{"compound": "InMg2SbN4", "space_group": "Pmn21, orthorhombic", "method": "r²SCAN+rVV10", "net moment [μB/atom]": 0.0}
{"compound": "In4Se3S2", "space_group": "C2/m, monoclinic", "method": "HSEsol", "net moment [μB/atom]": 0.0}
{"compound": "Al2SiO6H2", "space_group": "Pna21, orthorhombic", "method": "r2SCAN", "net moment [μB/atom]": 0.0}
{"compound": "In3Ag2Sr", "space_group": "C2/m, monoclinic", "method": "r2SCAN", "net moment [μB/atom]": 0.0}
{"compound": "Y3SbTe2", "space_group": "P-3m1, trigonal", "method": "r²SCAN+rVV10", "net moment [μB/atom]": 0.0}
{"compound": "Co2Nb3Si", "space_group": "Fd-3m, cubic", "method": "r2SCAN", "net moment [μB/atom]": 0.4}
{"compound": "Sr7MgTi12O32", "space_group": "Cm", "method": "HSE06", "net moment [μB/atom]": 0.0}
{"compound": "Pd48GeP15", "space_group": "Cm", "method": "r2SCAN", "net moment [μB/atom]": 0.0}
{"compound": "cryolite-type CrNa3F6", "method": "r²SCAN+U", "remark": "the magnetic order is undecided", "net moment [μB/atom]": 0.3}
{"compound": "Pd3CaSr2O6", "space_group": "Fmmm, orthorhombic", "method": "r2SCAN", "net moment [μB/atom]": 0.0}
{"compound": "CsAg2BiS3", "space_group": "P21/c", "method": "r²SCAN+rVV10", "net moment [μB/atom]": 0.0}
{"compound": "ReGe2", "space_group": "C2/m", "method": "r2SCAN", "net moment [μB/atom]": 0.0}
{"compound": "GaCaBaF7", "space_group": "P2/c, monoclinic", "method": "r2SCAN", "net moment [μB/atom]": 0.0}
{"compound": "TiBiO3Br", "space_group": "C2/m, monoclinic", "method": "r²SCAN+rVV10", "net moment [μB/atom]": 0.0}
{"compound": "LaAuAl", "space_group": "Pnma", "method": "r2SCAN", "net moment [μB/atom]": 0.0}
{"compound": "ordered Bi2Se0.75S2.25", "space_group": "P-1, triclinic", "method": "HSE06+D3", "net moment [μB/atom]": 0.0}